Crystal	Theory	Energy relative to anatase [meV/atom]
rutile titania	vdW-DF-cx	-13.88